According to HSE06 ΔSCF on r²SCAN+rVV10 geometries, a C atom (in C7H6O; bonded to H and 2 C; one of 5 alike) of reacted benzaldehyde (inserted into a surface Si-Si bond) on Cl-terminated Si(100)-(2×1) (one Cl per dimer atom) (θ = 0.85 nm⁻²) (remark: not checked against measurements; other products may be lower) has a core-level C 1s binding-energy shift (relative to C bonded to H and 2 C in gaseous benzaldehyde, 1.38 and 1.39 Å from its heavy neighbours) of -1.29 eV.
At the rev-vdW-DF2 on r²SCAN+rVV10 geometries level, one Pd atom on free-standing monolayer h-BN with a single B vacancy (remark: the same calculation in r2SCAN+rVV10 missed its lab check) shows a maximum binding energy over all sites, relative to the free atom (positive = bound) of 5.83 eV, an energy of the transition state for crossing the sheet, with the free atom as zero of -4.29 eV, a lowest-energy-site energy with respect to an adatom on the pristine monolayer of -4.73 eV and a ΔE_TS for passing through the sheet (ref. adatom on pristine sheet) of -3.18 eV.
According to RPBE//r²SCAN+rVV10, a neutral Sn atom on Si's site in (2×1) phase of Cl-covered Si(001) (cell cross-section 2.36 nm² parallel to the surface) (remark: r2SCAN+rVV10 missed its lab check) has a segregation energy from the ninth to the sixth atomic layer, negative if favourable of -0.01 eV.
According to r²SCAN+rVV10, an F atom (bonded to N; one of 3 alike) of intact adsorbed NF3 on clean (0001) face of Al₂O₃ in the alpha phase (θ = 0.73 nm⁻²) (remark: at best metastable, as a reacted form is lower) has an interatomic distance between bonded F and N atoms of 1.36 Å and a height h above the top non-H atom of the adsorbate-free slab of 2.9 Å.
At the r²SCAN level, Cl on the Si site at the coincidence interface between tetragonal WSi₂(110) and Ti-terminated TiN(111) (area per solute 0.71 nm², supercell with 4:9 surface cells, rotation angle 0.2°, in-plane strains in TiN of 1.2% and 0.4%) (remark: not checked against measurements; an idealized interface, with no sites tried inside the TiN; the conductor would break within itself first) shows a segregation energy at the TiN fracture surface relative to substitutional solute in bulk WSi₂ (negative if favourable) of -6.79 eV.
According to r²SCAN, a S substitutional on N complexed with a Ga monovacancy in hexagonal gallium mononitride (charge -2, atom: Ga with 3 N at 1.92 to 1.94 Å and 1 S at 2.25 Å, 2.3 Å from the defect) has a ground-state Bader charge of Ga of 1.52 e and a Δq_Bader(Ga) relative to the pristine bulk of -0.09 e.
At the HSE level, a Tc substitutional on Ga in beta-gallium sesquioxide (C2/m) (Ga site, CN = 6 (O), d_avg = 2.00 Å, M = 3 μB (q = +1), 2 μB (q = 0)) (remark: such values missed their lab check) shows a reorganisation energy λ for q = +1, starting at the q = 0 equilibrium geometry of 0.85 eV, a Huang-Rhys parameter for charge state +1, from the relaxed geometry of charge state 0 of 14, an effective phonon energy ħΩ in charge state +1, along the +1/0 configuration coordinate of 52 meV, a reorganisation energy λ for q = 0, starting at the q = +1 equilibrium geometry of 0.84 eV, a Huang-Rhys parameter for charge state 0, from the relaxed geometry of charge state +1 of 14 and an effective phonon energy ħΩ in charge state 0, along the +1/0 configuration coordinate of 50 meV.
At the PW6B95-D3(BJ)//ωB97X-D3(BJ) level, the gas-phase addition MoO2F2 + HCHO → Mo(HCOO)(OH)F2 (remark: not checked against measurements) shows an enthalpy change at 298 K from the separated reactants to the singlet activated complex of step 2 of 2 of 170.8 kJ mol⁻¹.
According to r²SCAN, Sc:ZrO₂, monoclinic P21/c, with Sc on 6.25% of cation sites, compensating V_O on 1.56% and uncompensated V_O on 1.56% of O sites (zero stress, one Zr₃₀Sc₂O₆₂ special quasirandom structure (SQS)) (remark: not checked against measurements) has a ΔE relative to the polar Pca2_1 phase of -44.3 meV per formula unit.
At the PBE0-D3(BJ)/SMD//B3LYP-D4 level, the aqueous cleavage of the Zr-O bond of Zr(OH)3-OSi(OH)3 (a cluster model of a silicate of Zr) by HF2⁻ (3 further explicit waters, etchant at 1 mol/L, a path on which the metal first binds the new group) (remark: this method missed its lab check; includes the metal's uptake of water; the metal may hold too few waters; forms with a further bridge, which can be much lower, were left out) shows a Gibbs free energy of the reactant complex relative to the separated reactants at 25 °C of -35.3 kJ mol⁻¹, a free energy of the Zr–F bond-forming transition state TS1 relative to the isolated reactants at 25 °C of -1.6 kJ mol⁻¹, a G_rel of the 1st intermediate (intact bond, new metal-bound group other than H2O, T = 25 °C, referenced to separated reactants) of -72.2 kJ mol⁻¹, a Gibbs free energy of TS2 (Zr–F bond formation) relative to the separated reactants at 25 °C of -38.0 kJ mol⁻¹, a relative Gibbs energy ΔG of INT2 (bond uncleaved, incoming non-water group bound to the metal, 25 °C, separated reactants as zero) of -93.3 kJ mol⁻¹ and a G_rel of the 3rd TS (2 H transfers, T = 25 °C, separated reactants as reference) of -58.3 kJ mol⁻¹.
According to RPBE-D3//r²SCAN+rVV10, adsorption structure of AlCl₃ on bare, non-hydroxylated m-ZrO₂(001) (coverage 0.93 per nm², reacted: split into AlCl2 (on O and Zr) and Cl (on Zr), 1 Al-Cl bond opened) (remark: not checked against measurements; counts from the monomer, though the vapour can be largely dimers; the surface is metastable, as it has a lower form; other products may be lower) has a reaction energy for chemisorption from the gas, with reaction at the surface (negative = exothermic) of -3.91 eV.
At the r²SCAN level, an O atom (bonded to 2 In and 2 Zn; 3.24 Å from the defect) at interstitial H (charge +1; as a hydroxyl; nearest metals Zn at 2.3 Å, Ga at 2.4 Å, In at 2.5 Å, In at 2.8 Å and Zn at 3.0 Å) in amorphous InGaZnO4 (cooled at 3 K/ps) (remark: such values missed their lab check; a learned potential made the glass; includes a lasting rearrangement of the glass; the sign means little, as η is near 1) shows a ¹⁷O quadrupole coupling constant (C_Q) of -2.11 MHz and an asymmetry η_Q of the quadrupole coupling tensor of 0.95.
At the CCSD(T)//ωB97X-D3(BJ) level, vapor-phase HCl addition to OsO₄ producing OsO₃(OH)Cl (remark: not checked against measurements; its basis overbinds saddles with such heavy atoms, so the barrier is probably too low) shows an activation enthalpy at 298 K relative to the separated reactants on the singlet surface of 89.8 kJ mol⁻¹.
At the r²SCAN with half a core hole level, an O atom (neighbours Zn at 1.84 Å (which has 4 O), Zn at 1.97 Å (4 O), In at 2.05 Å (5 O)) in amorphous In-Ga-Zn oxide (In:Ga:Zn = 1:1:4) (defect-free, quenched sample 3, 1 eV broadening, energy scale calibrated to ZnO's measured peak) (remark: such values missed their lab check; a learned potential made the glass) shows a X-ray absorption onset E_onset at the O K edge (0.25 Mb criterion) of 531.08 eV, a centroid energy of the O K-edge absorption spectrum between 528 and 548 eV of 538.77 eV, an energy of the 1st of 3 peaks in the oxygen K-edge X-ray absorption spectrum of 536.3 eV, an O K-edge absorption peak energy (2nd of 3 peaks) of 539.2 eV and an E_peak (O K-edge absorption, peak 3 of 3) of 544.6 eV.
At the r²SCAN+rVV10 level, a regular In-O bond near the interface between a-Al₂O₃ and the bixbyite-structure In₂O₃(001) beneath it (0.6 Å into the bixbyite In2O3 from interface 2, total charge 0, reaction: In-O + H2 → In-H + H-O) (remark: one path at one site in one model; the end is hardly a minimum; not checked against measurements) shows an E_FS relative to neutral site + H₂(g) of 1.79 eV.
According to GGA-PBEsol, cluster of 6 Mo atoms on Ru(0001) (non-reacted adsorption configuration) (remark: the same calculation in r2SCAN+rVV10 missed its lab check) has an energy of the heaped or upright form less the flat-lying form of 1.19 eV.
At the r²SCAN with a full core hole level, an O atom (neighbours Ga at 1.82 Å (which has 4 O), Zn at 1.93 Å (4 O), In at 2.18 Å (6 O), Zn at 2.37 Å (5 O)) in amorphous multicomponent oxide with In, Ga and Zn cations in a mole ratio of 1:2:1 (quenched, defect-free, sample ID 3, 1 eV broadening applied, energy calibrant: measured ZnO peak) (remark: such values missed their lab check; a learned potential made the glass) shows a X-ray absorption onset E_onset at the O K edge (0.25 Mb criterion) of 532.23 eV, a centroid energy of the O K-edge absorption spectrum between 528 and 548 eV of 538.64 eV, an energy of the 1st of 4 peaks in the oxygen K-edge X-ray absorption spectrum of 533.6 eV, an O K-edge absorption peak energy (2nd of 4 peaks) of 535.5 eV, an E_peak (O K-edge absorption, peak 3 of 4) of 537.8 eV and an oxygen K-edge absorption peak energy (4th of 4 peaks) of 545.5 eV.
At the HSE level, a vacancy of Si in ZrSiO4 (I41/amd) (charge -3, spin 1/2, about Cs symmetry, nucleus: Si with 4 O at 1.62 to 1.63 Å, 3.74 Å from the atom with the most spin) (remark: this charge is never the stable one) shows an atomic spin population (Voronoi partitioning) of 0.009 electrons, a s-orbital spin population in the atom's PAW sphere of 0.003 electrons, a l = 1 component of the spin population in the atom's PAW sphere of 0.006 electrons and an integrated d spin density inside the atomic PAW sphere of 0.002 electrons.
According to PBE0-D3(BJ), the gas-phase reaction Cr(CO)5(NCMe) → Cr(CO)4(NCMe) + CO (NCMe: acetonitrile) has a r(Cr-C), leaving ligand, reactant geometry of 1.888 Å, a total WMBO to the leaving ligand of 0.79, a relaxed force constant (1/compliance constant) of the scissile bond of 233 N/m, a net charge on the dissociating ligand in the undissociated reactant from Bader analysis of -0.23 e and a vertical bond dissociation energy, electronic energy only of 187 kJ mol⁻¹.
According to HSE06 + Boltzmann transport with a constant mean free path, rocksalt mercury(II) telluride (after r2SCAN structural relaxation) (remark: the same calculation in r2SCAN missed its lab check; without dispersion, so weakly bound layers or chains may lie too far apart; the lattice has imaginary phonons at 295 K in one or more functionals; the mean Hall coefficient's sign depends on the scattering that is assumed) has an ordinary Hall coefficient R_0 in the weak-field limit at 295 K (negative for electron-like carriers) of 2.48 ×10⁻¹⁰ m³/C.
According to rev-vdW-DF2, SiCl4 adsorbed on bare CoSi2(111), ending in a Si-Co-Si trilayer (coverage 0.91 per nm², reacted: split into SiCl2 (on Co) and 2 × Cl (on Co and Si), 2 Si-Cl bonds opened) (remark: not checked against measurements; other products may be lower) has a reaction energy for chemisorption from the gas, with reaction at the surface (negative = exothermic) of -1.19 eV.
At the HSE06//r²SCAN+rVV10 level, the removal of one surface atom as SiF4(g) on amorphous SiO₂ with F (rearranged, 5.5 HF adsorbed per nm²) (simulation cell with a 1.45 nm² cross-section parallel to the surface) (remark: not checked against measurements; a rebuilt layer, which a real surface needn't reach; an upper bound; one patch of a glass that a learned potential made) shows a lowest removal energy found among the sites, with any ligands supplied by the surface of 0.46 eV.
According to r²SCAN+rVV10, SiH₂ adsorbate on the clean (111) surface of iridium (coverage 0.98 per nm², reacted: split into SiH (on Ir) and H (on Ir), 1 Si-H bond opened) (remark: this method missed its lab check) has a reaction energy for chemisorption from the gas, with reaction at the surface (negative = exothermic) of -5.57 eV.
At the r²SCAN-D4//ωB97X-D3(BJ) level, the unimolecular decomposition of HfCl₂Br(g) to HfClBr(g) and Cl(g) (remark: not checked against measurements) shows an energy required to break the bond at T = 0 K of 5.41 eV.